Computed values

| compound | symmetry | functional | result | experiment |
|---|---|---|---|---|
| orthorhombic Rb₂NaSrCl₅ | Cmc2₁, #36 | r2SCAN+rVV10 shifted to the HSE06 gap | refractive index at 589 nm (along a) 1.62; refractive index at 589 nm (along b) 1.62; refractive index at 589 nm (along c) 1.61 | - |
| tetragonal Cu₂InGaTe₄ | I4̄, #82 | r2SCAN+rVV10 shifted to the HSE06 gap | refractive index at 589 nm (across c) 4.13; refractive index at 589 nm (along c) 4.12 | - |
| rhombohedral CsNaAl₂Br₈ | R3̄, #148 | r2SCAN+rVV10 shifted to the HSE06 gap | refractive index at 589 nm (across c) 1.78; refractive index at 589 nm (along c) 1.77 | - |
| monoclinic CaBi₂O₄ | C2/c, #15 | r2SCAN shifted to the HSE06 gap | refractive index at 589 nm (at 4° from c) 2.18; refractive index at 589 nm (along b) 2.19; refractive index at 589 nm (nearly perpendicular to the bc plane) 2.26 | - |
| trigonal CsTlWCl₆ | P312, #149 | r2SCAN+U+rVV10 shifted to the HSE06 gap | refractive index at 589 nm (across c) 1.94; refractive index at 589 nm (along c) 1.87 | - |
| monoclinic LiCd₂(SeO₃)₂(OH) | P2₁/c, #14 | r2SCAN shifted to the HSE06 gap | refractive index at 589 nm (along b) 1.85; refractive index at 589 nm (at 25° from c) 1.86; refractive index at 589 nm (at 24° from a) 1.91 | - |
| C30H22Fe2N4O4 | P-1 | r2SCAN+rVV10 shifted to the HSE06 gap | refractive index at 589 nm (at 50° from a) 1.69; refractive index at 589 nm (at 24° from c) 1.84; refractive index at 589 nm (at 17° from b) 1.95 | - |
| monoclinic Na₂MnHf₂Te₆ | C2/m, #12 | r2SCAN+rVV10 shifted to the HSE06 gap | refractive index at 589 nm (along a) 3.04; refractive index at 589 nm (along b) 3.31; refractive index at 589 nm (perpendicular to the ab plane) 3.37 | - |
| Sr2TiMoO6 | C2/m | r2SCAN+U shifted to the HSE06 gap | refractive index at 589 nm (at 8° from c) 2.59; refractive index at 589 nm (along b) 2.66; refractive index at 589 nm (nearly perpendicular to the bc plane) 2.86 | - |
| monoclinic Rb₃CeBi₂S₆ | C2/m, #12 | r2SCAN+rVV10 shifted to the HSE06 gap | refractive index at 589 nm (perpendicular to the ab plane) 2.23; refractive index at 589 nm (along b) 2.41; refractive index at 589 nm (along a) 2.41 | - |
| hexagonal Sr₂(NO₃)(OH)₃ | P6̄2m, #189 | r2SCAN shifted to the HSE06 gap | refractive index at 589 nm (across c) 1.71; refractive index at 589 nm (along c) 1.57 | - |
| BaPbO3 | Imma | r2SCAN shifted to the HSE06 gap | refractive index at 589 nm (along a) 2.31; refractive index at 589 nm (along b) 2.35; refractive index at 589 nm (along c) 2.37 | - |
| tetragonal Mg₃₀MnNbO₃₂ | P4/mmm, #123 | r2SCAN+U shifted to the HSE06 gap | refractive index at 589 nm (across c) 1.77; refractive index at 589 nm (along c) 1.76 | - |
| monoclinic Mg₂ScNpN₄ | P2/m, #10 | r2SCAN shifted to the HSE06 gap | refractive index at 589 nm (at 33° from a) 2.56; refractive index at 589 nm (at 15° from c) 2.98; refractive index at 589 nm (along b) 3.48 | - |
| rhombohedral Ag₂MnSnBr₆ | R3̄, #148 | r2SCAN+U+rVV10 shifted to the HSE06 gap | refractive index at 589 nm (across c) 2.31; refractive index at 589 nm (along c) 2.34 | - |
| monoclinic Rb₂KTl₃F₆ | C2/m, #12 | r2SCAN shifted to the HSE06 gap | refractive index at 589 nm (at 34° from c) 1.74; refractive index at 589 nm (at 48° from a) 1.79; refractive index at 589 nm (along b) 1.79 | - |
| MgFeAlO4 | P4122 | r2SCAN+U shifted to the HSE06 gap | refractive index at 589 nm (across c) 1.92; refractive index at 589 nm (along c) 1.91 | - |
| monoclinic Cs₂NiCo₃F₁₂ | C2/m, #12 | r2SCAN+U shifted to the HSE06 gap | refractive index at 589 nm (along b) 1.67; refractive index at 589 nm (at 17° from a) 1.69; refractive index at 589 nm (at 52° from c) 1.86 | - |
| orthorhombic Ba₂LaInO₅ | Cmc2₁, #36 | r2SCAN shifted to the HSE06 gap | refractive index at 589 nm (along a) 2.05; refractive index at 589 nm (along b) 2.04; refractive index at 589 nm (along c) 1.99 | - |
| Ag2NiGaF8 | P2/m | r2SCAN+U shifted to the HSE06 gap | refractive index at 589 nm (along b) 1.29; refractive index at 589 nm (at 39° from a) 1.54; refractive index at 589 nm (at 43° from c) 2.17 | - |
| orthorhombic Ba₃Al₂Sb₄ | Pnma, #62 | r2SCAN+rVV10 shifted to the HSE06 gap | refractive index at 589 nm (along a) 3.89; refractive index at 589 nm (along b) 4.24; refractive index at 589 nm (along c) 4.02 | - |
| C16H13N3O | Pc | r2SCAN+rVV10 shifted to the HSE06 gap | refractive index at 589 nm (along b) 1.84; refractive index at 589 nm (at 22° from c) 1.86; refractive index at 589 nm (at 15° from a) 2.10 | - |
| monoclinic NaC₂N₃ | P2₁/c, #14 | r2SCAN shifted to the HSE06 gap | refractive index at 589 nm (perpendicular to the bc plane) 1.63; refractive index at 589 nm (along c) 1.86; refractive index at 589 nm (along b) 2.08 | refractive index = 1.489 (single crystal, at 589 nm, middle principal value) |
| trigonal AcRh₂O₆ | P3̄1m, #162 | r2SCAN shifted to the HSE06 gap | refractive index at 589 nm (across c) 1.76; refractive index at 589 nm (along c) 2.42 | - |